{"compound": "beta′-MoO3", "space_group": "P21/c", "system": "Rh substituting for Mo (site 2 of 2), 1 in 8", "method": "DFT-PBEsol", "ΔE_sub [eV]": 7.55}
{"compound": "orthorhombic Al1 As2 B2 P1", "space_group": "Imm2", "system": "S dopant on an As site, substitution level 1/18", "method": "r²SCAN+SOC", "ΔE_sub [eV]": 1.09}
{"compound": "2H-NbSe2", "space_group": "P6_3/mmc", "system": "Sb dopant on a Se site, substitution level 1/36", "method": "rVV10", "ΔE_sub [eV]": 1.72}
{"compound": "trigonal Hf4 S8 Te2 Zr1", "space_group": "P3m1", "system": "As dopant on a S site (site 2 of 8), substitution level 1/24", "method": "r²SCAN+D3(BJ)", "ΔE_sub [eV]": 3.01}
{"compound": "tetragonal Pt2 Si2 Ti1 Zr1", "space_group": "P-4m2", "system": "Ge dopant on a Si site (site 2 of 2), substitution level 1/8", "method": "DFT (LDA)", "ΔE_sub [eV]": 0.06}
{"compound": "α-TeO2", "system": "Br dopant on an O site, substitution level 1/16", "method": "r²SCAN+D3(BJ)", "remark": "doubtful: it includes the strain energy of another functional's geometry", "ΔE_sub [eV]": 3.07}
{"compound": "SnSb4Te7", "space_group": "P-3m1", "system": "Pb substituting for Sb (site 1 of 2), 1 in 12", "method": "PET-OMat-S (machine-learned potential)", "remark": "doubtful: it includes the strain energy of another functional's geometry", "ΔE_sub [eV]": -0.48}
{"compound": "C15 TaV2", "space_group": "Fd-3m", "system": "Sc dopant on a Ta site, substitution level 1/8", "method": "optB88-vdW", "remark": "doubtful: it includes the strain energy of another functional's geometry", "ΔE_sub [eV]": 1.29}